First-principles data

formula	system	method	remark	direction-averaged hole mass mh (harmonic mean) [mₑ]
antiferrodistortive strontium titanate	under biaxial strain of -2.4% in the (001) plane	mBJ	doubtful	1.907